First-principles data

C20H17ClN2O4 [P1] by r2SCAN+rVV10 -> B/G 3.15, longitudinal wave velocity 3.72 km/s, shear wave velocity 1.76 km/s, average speed of sound 1.98 km/s, Debye temperature 278 K, amorphous limit of the lattice thermal conductivity 0.90 W/m·K
Rh2VGa [I4/mmm] by r²SCAN -> net magnetization 0.099 T, spin polarization at the Fermi level 9 %
CsBiBeCl6 [P3] by r2SCAN+rVV10 shifted to the HSE06 gap -> direct absorption onset at α = 1 μm⁻¹ 5.19 eV, calculated onset–gap separation (E_onset − E_gap) 0.18 eV, direct absorption onset at α = 10 μm⁻¹ 5.29 eV, α_direct at λ = 589 nm 0.00 per μm, maximum theoretical PV efficiency for a 0.5-micrometer-thick absorber (direct absorption only) 0.0 %
Cr₂RhIr [Cmmm] by r²SCAN -> plasma energy 5.14 eV, rms electron group velocity at E_F 3.64 ×10⁵ m/s, interconnect figure of merit ρλ 7.93 ×10⁻¹⁶ Ω m², smallest intraband plasma frequency 4.93 eV, plasma frequency along the direction where it is highest 5.39 eV, product of bulk resistivity and mean free path (ρ_0λ) along the optimal axis 6.78 ×10⁻¹⁶ Ω m²
C15H16O2S [P-1] by r2SCAN+rVV10 shifted to the HSE06 gap -> long-wavelength refractive index 1.86, ion-clamped dielectric constant 3.46, n at 589 nm 1.96, Δn (long-wavelength limit) 0.442, birefringence at a wavelength of 589 nm 0.571, reciprocal dispersive power 9.2
Ag₃HgBr₂F₆ [C2/m] by r²SCAN -> E above hull 69 meV per atom, atomization energy per atom 2.50 eV per atom, theoretical density 5.72 g/cm³, formation enthalpy with spin-orbit coupling -1.082 eV per atom
Sr₆NiAu₂ [R3̄] by r²SCAN -> resistivity–mean free path product along the worst axis 40.7 ×10⁻¹⁶ Ω m², spin polarisation of the current 2 %
Ba₂PdPt₄Sb₃ [P4̄m2] by r²SCAN -> imaginary part of the interband dielectric function at 0.5 eV 40, imaginary part of the interband dielectric function at 0.75 eV 23, imaginary part of the interband dielectric function at 1 eV 16, imaginary part of the interband dielectric function at 1.25 eV 15, imaginary part of the interband dielectric function at 1.5 eV 17, imaginary part of the interband dielectric function at 2 eV 13
MoRu [C2/m] by r²SCAN -> Fermi-level density of states 0.59 per eV per atom
Rh₂PdPt₃ [P4/mmm] by r²SCAN -> paramagnetic Curie–Weiss temperature 282 K
FrGd₂F₇ [Cmmm] by r²SCAN -> energy offset ΔE to the next same-spin valence band 0.00 eV
MgVF₆ [C2] by r2SCAN+U -> vanadium site moment 0.79 μ_B
CrAg₂Au₈ [P1̄] by r²SCAN -> average volume per atom 17.3 Å³/atom
YTiTaO₆ [P2₁/c] by r²SCAN -> E_f -3.49 eV per atom
C6H5O7PSSn2 [P-1] by r2SCAN+rVV10 -> average Bader volume of Sn 24.5 Å³, average Bader volume of H 5.5 Å³, average Bader volume of C 11.2 Å³, average Bader volume of P 3.4 Å³, average Bader volume of O 16.0 Å³, average Bader volume of S 5.1 Å³
Tl₂CaCeS₄ [P2/m] by r2SCAN+rVV10 shifted to the HSE06 gap -> principal refractive index at 589 nm (32° from a) 2.88, n_b(589 nm) 2.92, RI at 589 nm (15° from the c axis) 3.20
BaLaMnTe₄ [P2₁/m] by r2SCAN+rVV10 shifted to the HSE06 gap -> n_b(589 nm) 1.27, n(589 nm) nearly ⊥ ab 3.15, principal refractive index at 589 nm (3° from a) 3.38
calcite CaCO₃ by r²SCAN -> elastic stiffness constant C11 160 GPa, elastic stiffness constant C12 66.0 GPa, elastic stiffness constant C13 60.7 GPa, elastic stiffness constant C33 89.5 GPa, elastic stiffness constant C44 35.9 GPa, elastic stiffness constant C14 21.4 GPa; vs observed: C11 = 147.97 GPa (calcite, single crystal, 298 K), C12 = 53.9 GPa (calcite), C13 = 54.64 GPa (calcite, single crystal, 300 K), C33 = 83.1 GPa (calcite, single crystal, 298 K), C44 = 32.1 GPa (calcite, single crystal, 348 K)
AgS₂ [P2/c] by r²SCAN -> Ag 4d contribution to N(E_F) in states per eV per Ag atom 0.078, S 3p contribution to N(E_F) in states per eV per S atom 0.17
LuCm(PO₄)₂ [I4̄m2] by r²SCAN -> 300 K effective density of valence-band states N_V 6.8e+20 cm⁻³, energy offset ΔE to the next same-spin valence band 0.00 eV, absolute energy difference between the majority- and minority-spin VBMs 0.97 eV
Sc₄ZrRh [C2/m] by r²SCAN -> shear modulus of elasticity 40.7 GPa, E 104 GPa, transverse contraction ratio 0.27, theoretical density 4.77 g/cm³, bulk modulus 74.6 GPa, A^U 0.19
CaMn₃(P₂O₇)₂ [P2₁/c] by r2SCAN+U -> average volume per atom 11.9 Å³/atom
Mn₆O₅F₇ [P1] by r2SCAN+U -> electron effective mass for density of states calculations 5.2 mₑ, N_C (300 K) 3e+20 cm⁻³, energy separation to the next conduction band of the same spin 0.33 eV, hole effective mass m_p* 3.6 mₑ, effective hole mass for density of states calculations 3.9 mₑ, 300 K effective density of valence-band states N_V 1.9e+20 cm⁻³
CoCrTeO₆ [P3̄1c] by r2SCAN+U -> average volume per atom 10.7 Å³/atom